Calculated properties

Within PET-OMAD-S+D3(BJ) (machine-learned potential), InGaAl2N4 (Pm) (+1.5% uniaxial strain along [100]) is found to have a strain energy per atom of 2.382 meV/atom and a stress along the uniaxial loading direction (positive for tension) of 4.387 GPa.

Within PBEsol, Si5C4Ge (I-4m2) (+1% uniaxial strain along [001]) is found to have a strain energy per atom of 1.080 meV/atom and a stress along the uniaxial loading direction (positive for tension) of 2.278 GPa.

rhombohedral ordered Mg0.2Zn0.8O (R3m, No. 160) (-1% biaxial strain in the (10-10) plane) was studied in MACE-MPA-0 (machine-learned potential), where its strain energy per atom equals 1.454 meV/atom and its mean biaxial stress (tension positive) equals -1.881 GPa.

tetragonal ordered SrHf0.5Ti0.5O3 (P4/mmm, No. 123) (-0.5% uniaxial strain along [100]) was studied in r2SCAN, where its strain energy per atom equals 0.314 meV/atom and its stress along the uniaxial loading direction (positive for tension) equals -1.385 GPa.